Computed values

crystal & system & functional & remark & result \\
\hline
amorphous SiO2 with 4.1 OH per nm² & reaction O-H* + Ru(tmm)(CO)3 → O-Ru(CO)3(tmm·H)* (Ru(tmm)(CO)3 = tricarbonyl(trimethylenemethane)ruthenium) at a full inhibitor layer of butylphosphonic acid (bound by BuPO3H2 + OH* → PC4H10O3* + H2O; 3.4 per nm²), 1.45 nm² cell, gas at 10 Pa & transition-state theory on r2SCAN+rVV10 & not checked against measurements; a structure isn't fully relaxed; from a constrained structure, not a true saddle; one patch of a glass that a learned potential made; the final products' energy is unknown; the slab has a lower form; with estimated vibrations & log10(r$_{net}$ / s⁻¹) per site at 150 °C, competing reactions neglected -36.6; log10(r$_{net}$ / s⁻¹) per site at 250 °C, competing reactions neglected -30.0; log10(r$_{net}$ / s⁻¹) per site at 350 °C, competing reactions neglected -25.4 \\
non-crystalline Si$_3$N$_4$ with 4.3 surface NH$_2$ and 4.3 surface NH per square nanometer & reaction N-H* + SiMe2(tBu)(NMe2) → N-SiMe2(tBu)* + HNMe2 (SiMe2(tBu)(NMe2) = (tert-butyl)(dimethylamino)dimethylsilane), 1.16 nm² cell, gas at 10 Pa & transition-state theory on HSE06-D3(BJ)//r2SCAN+rVV10 & r2SCAN+rVV10 missed its lab check on sticking probabilities; its edge-sharing tetrahedra may be unusually reactive; one patch of a glass that a learned potential made; the slab has a lower form & log10(r$_{net}$ / s⁻¹) per site at 150 °C, competing reactions neglected -13.8; log10(r$_{net}$ / s⁻¹) per site at 250 °C, competing reactions neglected -11.8; log10(r$_{net}$ / s⁻¹) per site at 350 °C, competing reactions neglected -10.5; log10(r$_{net}$ / s⁻¹) per site at 450 °C, competing reactions neglected -9.4 \\
bare ruthenium(0001) & reaction RuO4 → RuO3* + O* at a full inhibitor layer of ethanethiol (bound by EtSH → C2H5S* + ½ H2; 6.3 per nm²), 1.57 nm² cell, gas at 10 Pa & transition-state theory on optB88-vdW//r2SCAN+rVV10 & not checked against measurements; each molecule is taken to wait as the bound ion; from a constrained structure, not a true saddle; the adsorbed precursor is ionized, so this holds only at about one per cell; the inhibitors move aside, over an unknown barrier; the rate leaves out the wait in a deeper state, so may be far too fast; the top may be a constrained point on the way into the layer; with estimated vibrations & log10(r$_{net}$ / s⁻¹) per site at 150 °C, competing reactions neglected 2.2; log10(r$_{net}$ / s⁻¹) per site at 250 °C, competing reactions neglected 2.9; log10(r$_{net}$ / s⁻¹) per site at 350 °C, competing reactions neglected 2.6 \\
a-HfO$_2$ (6.7 OH/nm²) & reaction PH2(tBu) → PH(tBu)* + H* (PH2(tBu) = (tert-butyl)phosphine), 1.19 nm² cell, gas at 10 Pa & transition-state theory on optB88-vdW//r2SCAN+rVV10 & r2SCAN+rVV10 missed its lab check on sticking probabilities; from a constrained structure, not a true saddle; one patch of a glass that a learned potential made; other bonds change too; the product can fall back, so it assumes a further step that takes 1 s; with estimated vibrations & log10(r$_{net}$ / s⁻¹) per site at 150 °C, competing reactions neglected -23.7; log10(r$_{net}$ / s⁻¹) per site at 250 °C, competing reactions neglected -21.7; log10(r$_{net}$ / s⁻¹) per site at 350 °C, competing reactions neglected -20.5; log10(r$_{net}$ / s⁻¹) per site at 450 °C, competing reactions neglected -19.5 \\